First-principles data

With r2SCAN+rVV10, we obtain for orthorhombic SnSr2BaSe4 (Imma, no. 74) a cell volume per atom of 31.2 A^3/atom.